DFT results

Within ωB97M-V//ωB97X-D3(BJ), the gas-phase dissociative electron attachment e⁻ + SF5Br → SF4Br + F⁻ (remark: not checked against measurements; a species has a lower, rearranged form) is found to have a minimum energy thermochemically required for the reaction at 0 K of 0.96 eV. Within r2SCAN-D4//ωB97X-D3(BJ), the EI fragmentation Hf(NCO)₄ + e⁻ → [NCO]⁺ + Hf(NCO)₃ + 2e⁻ (gas phase) (remark: not checked against measurements) is found to have a minimum energy thermochemically required for the reaction at 0 K of 17.18 eV.